r²SCAN+rVV10 gives the reaction N-H* + Ti(NMe2)4 → N-Ti(NMe2)3* + HNMe2 (Ti(NMe2)4 = tetrakis(dimethylamido)titanium) on a-Si3N4 with an areal density of 4.3 per nm² for NH2 and 4.3 per nm² for NH (1.16 nm² surface unit cell) (remark: its edge-sharing tetrahedra may be unusually reactive; one patch of a glass that a learned potential made; the slab has a lower form) a d(Ti–N) of the new bond in the product of 1.93 angstrom.